Crystal & System & Functional & Remark & Segregation energy with respect to the interstitial solute in bulk Au (negative if bound) [eV] \\
\hline
B at the Σ5 (210)[001] symmetric tilt grain boundary in fcc Au & most stable interstitial site, one solute atom per 0.76 nm² & r²SCAN & this method missed its lab check & -0.71 \\